Calculated properties

ZrNbCrC in P6̄m2, No. 187 was studied in DFT (r2SCAN), where its N(E) within ~0.2 eV of E_F equals 0.739 states/eV per atom, its spin polarization around the Fermi energy equals -2.64 % and its largest atomic spin magnetic moment equals 2.228 μ_B. Within optB88-vdW, LaAu in Pm3̄m, No. 221 is found to have a N(E) within ~0.2 eV of E_F of 0.923 states/eV per atom, a mean magnitude of the group velocity on the Fermi surface of 5.673 10⁵ m/s and a total-energy difference E − E_Pnma of 73.92 meV atom⁻¹. Within hybrid DFT (HSE06), D022 NbAl3 in I4/mmm is found to have a N(E) within ~0.2 eV of E_F of 0.091 states/eV per atom. Within DFT-PBEsol, Sn₂Si₄GeC in Pm, No. 6 is found to have a N(E) within ~0.2 eV of E_F of 0.131 states/eV per atom. Within DFT-PBEsol, Sc₅HfAu₄ in P4/mmm, No. 123 is found to have a N(E) within ~0.2 eV of E_F of 0.847 states/eV per atom, an arithmetic mean of the Voigt and Reuss shear moduli of 42.87 GPa, an E_VRH of 113.2 GPa, a single-crystal elastic constant C11 of 150.1 GPa, a single-crystal elastic constant C12 of 81.22 GPa and a single-crystal elastic constant C13 of 86.71 GPa. Within AM05, W in Pm-3n (-2% uniaxial strain along [111]) (remark: doubtful: the average over energy may be far from the value at the Fermi level itself, and can even change the other way) is found to have a N(E) within ~0.2 eV of E_F of 0.364 states/eV per atom. Within DFT (LDA), ZrPdAuTl in F4̄3m, No. 216 is found to have a N(E) within ~0.2 eV of E_F of 0.430 states/eV per atom and a mean magnitude of the group velocity on the Fermi surface of 6.087 10⁵ m/s. Within DFT (r2SCAN), CoNi₃Si₄ in R3, No. 146 ((112̄0)-plane biaxial strain: +2%) is found to have a N(E) within ~0.2 eV of E_F of 0.261 states/eV per atom, a strain energy per atom of 8.926 meV atom⁻¹ and a ⟨σ_∥⟩ (tension positive) of 6.353 GPa. As measured, FeCo (CuZn type, Pm-3m) has an ordered moment of 3 μB (for Fe, ordered state). Within PBEsol+SOC, FeCo in R3̄m, No. 166 is found to have a N(E) within ~0.2 eV of E_F of 1.382 states/eV per atom, a largest atomic spin magnetic moment of 2.251 μ_B and a largest absolute orbital contribution to an atom's magnetic moment of 0.071 μ_B. Hf4BN3 in Pm-3m was studied in DFT (r2SCAN), where its N(E) within ~0.2 eV of E_F equals 0.262 states/eV per atom, its arithmetic mean of the Voigt and Reuss shear moduli equals 183.4 GPa, its E_VRH equals 444.8 GPa, its single-crystal elastic constant C11 equals 543.8 GPa, its single-crystal elastic constant C12 equals 115.2 GPa and its single-crystal elastic constant C44 equals 165.2 GPa. CaRhC in P4₂/mmc, No. 131 was studied in DFT-PBEsol, where its N(E) within ~0.2 eV of E_F equals 0.489 states/eV per atom. Zr₃Ir₂RhIn₃ in P6̄2m, No. 189 was studied in OFR2, where its N(E) within ~0.2 eV of E_F equals 0.546 states/eV per atom.